* high-temperature tetragonal NbPO$_{5}$, ε$_{biax}$ = +1.6% in the (100) plane: hybrid DFT (HSE06) calculated smallest direct gap 5.212 eV, energy relative to the unstrained cell 3.958 meV/atom, mean in-plane stress, positive in tension 3.118 GPa
* Cd5SSe2Te2 (R3m): DFT (r2SCAN) lowest optical phonon at the zone centre (negative if imaginary) 15.01 cm⁻¹